| Crystal | Case | Method | Result |
|---|---|---|---|
| Pca2₁ ZrO2 | (111) film at -1% biaxial strain, lowest unconstrained path found for polarization reversal in 32 formula units | r2SCAN+rVV10 | volume per cation site at the transition state 33.75 Å3; calculated band gap (at the transition state) 4.50 eV |
| HfO2:Ni (Pca2₁, 6.25% cation-site substitution, 3.12% of O sites vacant for charge balance) | stress-free, one quasi-random Hf30Ni2O62 cell, uniform polarization reversal with oxygen crossing the cation planes, through Pbcm | r2SCAN+rVV10 | volume per cation site at the transition state 32.58 Å3; calculated band gap (at the transition state) 2.13 eV |
| HfO2:Ca (Pca2₁, 3.12% cation-site substitution, 1.56% of O sites vacant for charge balance) | (111) film at +1% biaxial strain, one quasi-random Hf31CaO63 cell, uniform polarization reversal with oxygen crossing the cation planes, through Pbcm | r2SCAN+rVV10 | volume per cation site at the transition state 33.08 Å3; calculated band gap (at the transition state) 3.97 eV |
| B-doped wurtzite GaN with B on 4.17% of cation sites | (0001) film at +2% biaxial strain, one quasi-random Ga46B2N48 cell, lowest unconstrained path found for polarization reversal in 48 formula units | r2SCAN+rVV10 | volume per cation site at the transition state 23.09 Å3; ratio of lattice constants c/a at the transition state 1.607; calculated band gap (at the transition state) 2.12 eV |
| Y-substituted m-phase Hf0.5Zr0.5O2 (P21/c) with an Y cation fraction of 12.5% and a compensating O-vacancy fraction of 3.12% | clamped to the polar phase's (001) plane at +2% biaxial strain, in its own lowest orientation, one quasi-random Hf14Zr14Y4O62 cell | r2SCAN+rVV10 | volume per cation 35.42 Å3; half the trace of the in-plane stress tensor (tensile positive) 0.2 GPa |
| Pca2₁ HfO2 | (011) film at 0% biaxial strain, uniform polarization reversal with oxygen crossing the cation planes, through Pbcm | r2SCAN+rVV10 | volume per cation site at the transition state 32.28 Å3; calculated band gap (at the transition state) 4.95 eV |
| polar Pca2₁ phase of ZrO2 with 6.25 cat.% Ge | clamped to the polar phase's (111) plane at -2% biaxial strain, in its own lowest orientation, one quasi-random Zr30Ge2O64 cell | r2SCAN+rVV10 | volume per cation 33.15 Å3; half the trace of the in-plane stress tensor (tensile positive) -7.8 GPa |
| w-AlN with 12.5% Si and 4.17% compensating vacancies on the cation sublattice | stress-free, one quasi-random Al40Si6N48 cell, uniform polarization reversal through the layered hexagonal structure | r2SCAN+rVV10 | volume per cation site at the transition state 19.11 Å3; ratio of lattice constants c/a at the transition state 1.284; calculated band gap (at the transition state) 3.70 eV |